FeAlIrO6 (P-31c) / r²SCAN+U / shear modulus G 103 GPa / Young modulus 262 GPa / Poisson ratio (ν) 0.28 / ρ_calc 6.86 g/cm3 / bulk modulus −V(∂P/∂V) 190 GPa / universal elastic anisotropy index 0.24
LaYO2Te (I4mm) / r2SCAN / shear modulus G 33.1 GPa / Young modulus 87.0 GPa / Poisson ratio (ν) 0.31 / ρ_calc 6.18 g/cm3 / bulk modulus −V(∂P/∂V) 77.2 GPa / universal elastic anisotropy index 2.7
Ba2YPtO6 (Fm-3m) / r2SCAN / shear modulus G 77.4 GPa / Young modulus 198 GPa / Poisson ratio (ν) 0.28 / ρ_calc 7.43 g/cm3 / bulk modulus −V(∂P/∂V) 148 GPa / universal elastic anisotropy index 0.36
Ag3InGa2Se6 (I-4) / r²SCAN+rVV10 / shear modulus G 13.6 GPa / Young modulus 37.9 GPa / Poisson ratio (ν) 0.39 / ρ_calc 5.71 g/cm3 / bulk modulus −V(∂P/∂V) 56.5 GPa / universal elastic anisotropy index 0.67
HfCuAuAl (F-43m) / r2SCAN / shear modulus G 32.8 GPa / Young modulus 91.8 GPa / Poisson ratio (ν) 0.40 / ρ_calc 11.9 g/cm3 / bulk modulus −V(∂P/∂V) 154 GPa / universal elastic anisotropy index 2.0
KNb2PS10 (Pca2_1) / r²SCAN+rVV10 / shear modulus G 11.5 GPa / Young modulus 29.6 GPa / Poisson ratio (ν) 0.29 / ρ_calc 2.95 g/cm3 / bulk modulus −V(∂P/∂V) 19.8 GPa / universal elastic anisotropy index 3.0
Li3TaO4 (P2/c) / r2SCAN / shear modulus G 64.0 GPa / Young modulus 158 GPa / Poisson ratio (ν) 0.24 / ρ_calc 5.93 g/cm3 / bulk modulus −V(∂P/∂V) 101 GPa / universal elastic anisotropy index 1.2
Cu2AlSe2S (Cc) / r2SCAN / shear modulus G 25.4 GPa / Young modulus 68.6 GPa / Poisson ratio (ν) 0.35 / ρ_calc 4.73 g/cm3 / bulk modulus −V(∂P/∂V) 76.1 GPa / universal elastic anisotropy index 1.1